Crystal & Space group & Case & Functional & Remark & Result \\
\hline
tetragonal Ni₂CuAl₃ & P4/mmm, No. 123 & (110) facet, slab thickness = 6.1 Å & DFT-PBEsol & - & density of states within about 0.2 eV of the Fermi level 0.435 states/eV per atom \\
hexagonal MgCuP & P-62m, No. 189 & (10-10) facet, slab thickness = 16.3 Å & BEEF-vdW & - & density of states within about 0.2 eV of the Fermi level 0.084 states/eV per atom \\
monoclinic NbTi₂Sn₂S₁₀ & C2/m, No. 12 & 2D slab, 1 ML & r²SCAN+SOC & - & density of states within about 0.2 eV of the Fermi level 0.162 states/eV per atom \\
rhombohedral Sc₄AgZn₂Al & R-3m, No. 166 & - & DFT-r2SCAN & - & density of states within about 0.2 eV of the Fermi level 0.653 states/eV per atom \\
rhombohedral BaCu₄As₂ & R-3m, No. 166 & (10-10) facet, slab thickness = 6.0 Å & DFT-PBEsol & - & density of states within about 0.2 eV of the Fermi level 0.350 states/eV per atom \\
Ni6In2C & Fm-3m & (111) surface, 13.0 Å film & DFT-HSE06 & - & density of states within about 0.2 eV of the Fermi level 0.415 states/eV per atom \\
tetragonal Mg₆AuZn & I4/mmm, No. 139 & (100) facet, slab thickness = 11.4 Å & mBEEF & - & density of states within about 0.2 eV of the Fermi level 0.398 states/eV per atom \\
Sn3Te & P4/mmm & - & DFT-r2SCAN & - & density of states within about 0.2 eV of the Fermi level 0.408 states/eV per atom \\
monoclinic AuSn₃Sb & P2₁/c, No. 14 & (001) facet, slab thickness = 11.9 Å & BEEF-vdW & doubtful & density of states within about 0.2 eV of the Fermi level 0.501 states/eV per atom \\
hexagonal NbS₂ & P-6m2, No. 187 & 2D slab, 1 ML & DFT (LDA) & - & density of states within about 0.2 eV of the Fermi level 0.864 states/eV per atom \\
orthorhombic Sc₅PS₄ & Immm, No. 71 & (001) facet, slab thickness = 9.1 Å & optB88-vdW & - & density of states within about 0.2 eV of the Fermi level 0.708 states/eV per atom \\
monoclinic Nb₅V & C2/m, No. 12 & - & DFT-PBEsol & - & density of states within about 0.2 eV of the Fermi level 1.573 states/eV per atom; shear modulus (Hill average) 27.90 GPa; Young's modulus (Hill average) 79.62 GPa; Poisson's ratio (Hill average) 0.427; longitudinal speed of sound in a polycrystal 5.077 km/s; transverse speed of sound in a polycrystal 1.813 km/s \\